Simulation summary

At the rev-vdW-DF2 level, the surface step AlH₃I* + TaI₄* → TaHI₄* + AlH₂I* on the aluminum-terminated (110) face of Al₃Ta shows a transition-state Al–H bond length for the bond being broken of 2.15 Å, a length of the forming H-Ta bond in the transition state of 3.00 Å, a rigid-slab imaginary frequency at the first-order saddle point, given as a positive number of 278 cm-1, a net charge on the adsorbate at the saddle point (Bader partitioning) of -2.82 e and a ΔZPE‡ (forward) of -0.04 eV. At the rev-vdW-DF2 level, the reaction AlH2(Cp)* → AlH(Cp)* + H* on Al-terminated θ-CuAl2(001) (remark: the saddle is mainly another motion than the bond's breaking) shows a transition-state Al–H bond length for the bond being broken of 2.90 Å, a rigid-slab imaginary frequency at the first-order saddle point, given as a positive number of 351 cm-1, a net charge on the adsorbate at the saddle point (Bader partitioning) of -1.05 e and a ΔZPE‡ (forward) of -0.10 eV. At the rev-vdW-DF2 level, the reaction AlH2(EtCp)* → AlH(EtCp)* + H* on Al/Co-terminated CoAl(110) shows a transition-state Al–H bond length for the bond being broken of 2.45 Å, a rigid-slab imaginary frequency at the first-order saddle point, given as a positive number of 379 cm-1, a net charge on the adsorbate at the saddle point (Bader partitioning) of -0.68 e and a ΔZPE‡ (forward) of -0.04 eV. At the rev-vdW-DF2 level, the reaction AlH(Cp)* → Al(Cp)* + H* on Al-terminated Al3Ti(110) shows a transition-state Al–H bond length for the bond being broken of 3.20 Å, a rigid-slab imaginary frequency at the first-order saddle point, given as a positive number of 364 cm-1, a net charge on the adsorbate at the saddle point (Bader partitioning) of -0.69 e and a ΔZPE‡ (forward) of -0.03 eV.